First-principles data

[rev-vdW-DF2] SSe2TeTi2 (space group P3m1), ε_biax = -3% in the (0001) plane: density of electronic states g(E) within roughly 0.2 eV on either side of the Fermi level = 0.642 states/eV per atom, energy relative to the unstrained structure = 16.55 meV/atom, average in-plane stress (tensile positive) = -4.031 GPa
[DFT-PBE] Al4CuIr2Pt (space group Pm), -2% strain applied along the [100] axis: density of electronic states g(E) within roughly 0.2 eV on either side of the Fermi level = 0.463 states/eV per atom, energy relative to the unstrained structure = 3.279 meV/atom, uniaxial stress (tension positive) = -3.788 GPa
[DFT-PBEsol] Nb2PdS6, sheet, biaxially strained in plane by +1%: density of electronic states g(E) within roughly 0.2 eV on either side of the Fermi level = 0.156 states/eV per atom, energy relative to the unstrained structure = 1.960 meV/atom, average in-plane stress (tensile positive) = 1.138 N/m
[DFT-PBE] Mn3Sn2V3 (space group Pm), +1% strain applied along the [010] axis (remark: doubtful): density of electronic states g(E) within roughly 0.2 eV on either side of the Fermi level = 0.699 states/eV per atom, DOS spin polarization near E_F = 10.51 %, largest on-site spin moment = 2.342 μB
[revTPSS] ordered PdGe0.5Si0.5 (space group P4mm) (remark: doubtful): density of electronic states g(E) within roughly 0.2 eV on either side of the Fermi level = 0.251 states/eV per atom
[DFT-PBE] TaW2Cr2 (space group I4/mmm): density of electronic states g(E) within roughly 0.2 eV on either side of the Fermi level = 0.454 states/eV per atom
[LAK] LiMn2NaSe4 (space group Pm): density of electronic states g(E) within roughly 0.2 eV on either side of the Fermi level = 0.355 states/eV per atom, DOS spin polarization near E_F = 100 %, largest on-site spin moment = 4.216 μB
[DFT-PBEsol] MoFe (space group Cmme), +2% uniaxial strain along [100]: density of electronic states g(E) within roughly 0.2 eV on either side of the Fermi level = 0.768 states/eV per atom, DOS spin polarization near E_F = -5.03 %, largest on-site spin moment = 2.211 μB, energy relative to the unstrained structure = 3.467 meV/atom, uniaxial stress (tension positive) = 4.193 GPa
[DFT-PBEsol] CsCl-type CuZr: density of electronic states g(E) within roughly 0.2 eV on either side of the Fermi level = 1.346 states/eV per atom, average v_F = 3.000 10⁵ m/s, DOS spin polarization near E_F = -3.11 %, largest on-site spin moment = 0.085 μB, relative total energy (Cm phase taken as zero) = 37.12 meV/atom
[DFT-PBE] Bi2CdO4 (space group I4/mmm), at p = 4 GPa: density of electronic states g(E) within roughly 0.2 eV on either side of the Fermi level = 0.067 states/eV per atom
[AM05] Sr2BiNbO6 (space group P4/mmm): density of electronic states g(E) within roughly 0.2 eV on either side of the Fermi level = 0.126 states/eV per atom
[DFT-PBEsol] Ag2Cd (space group I4/mmm): density of electronic states g(E) within roughly 0.2 eV on either side of the Fermi level = 0.284 states/eV per atom
[LAK] CoMnSn2 (space group Fm-3m), ε_biax = -2.4% in the (111) plane (remark: not the ground state): density of electronic states g(E) within roughly 0.2 eV on either side of the Fermi level = 0.773 states/eV per atom, average v_F = 2.919 10⁵ m/s, DOS spin polarization near E_F = -69.54 %, largest on-site spin moment = 3.181 μB
[DFT-r2SCAN] Se4TaW, sheet: density of electronic states g(E) within roughly 0.2 eV on either side of the Fermi level = 0.478 states/eV per atom
[DFT-PBE] C4NbW3 (space group Imm2), ε_biax = +3% in the (100) plane: density of electronic states g(E) within roughly 0.2 eV on either side of the Fermi level = 0.388 states/eV per atom, energy relative to the unstrained structure = 43.69 meV/atom, average in-plane stress (tensile positive) = 20.98 GPa
[DFT-PBEsol] HfTi4C2N3 (space group R3m), -0.5% biaxial strain in the (0001) plane: density of electronic states g(E) within roughly 0.2 eV on either side of the Fermi level = 0.281 states/eV per atom, energy relative to the unstrained structure = 0.976 meV/atom, average in-plane stress (tensile positive) = -3.004 GPa
[PBEsol+SOC] HfZrN2 (space group P4/mmm), +2% uniaxial strain along [100], other dimensions held: density of electronic states g(E) within roughly 0.2 eV on either side of the Fermi level = 0.316 states/eV per atom, average v_F = 9.794 10⁵ m/s
[optB88-vdW] YCrGe3 (space group P63/mmc), spins ferromagnetic: density of electronic states g(E) within roughly 0.2 eV on either side of the Fermi level = 0.350 states/eV per atom, DOS spin polarization near E_F = -52.50 %, largest on-site spin moment = 1.417 μB
[PW91] hcp Mg: density of electronic states g(E) within roughly 0.2 eV on either side of the Fermi level = 0.383 states/eV per atom, average v_F = 9.953 10⁵ m/s
[PW91] AsBInSb (space group Pmm2): density of electronic states g(E) within roughly 0.2 eV on either side of the Fermi level = 0.483 states/eV per atom, average v_F = 6.547 10⁵ m/s
[revTPSS] MgCu3O4 (space group P4mm), on the lattice of MgSn3O4: density of electronic states g(E) within roughly 0.2 eV on either side of the Fermi level = 0.312 states/eV per atom
[DFT-PBE] Sr2AsNbO6 (space group P4/mmm), on the lattice of Sr2SbNbO6: density of electronic states g(E) within roughly 0.2 eV on either side of the Fermi level = 0.064 states/eV per atom
[DFT (LDA)] O6Ru2SrTi (space group P4/mmm): density of electronic states g(E) within roughly 0.2 eV on either side of the Fermi level = 0.897 states/eV per atom, DOS spin polarization near E_F = 5.50 %, largest on-site spin moment = 0.632 μB
[DFT-PBE] IrRuSi4 (space group R-3m): density of electronic states g(E) within roughly 0.2 eV on either side of the Fermi level = 0.404 states/eV per atom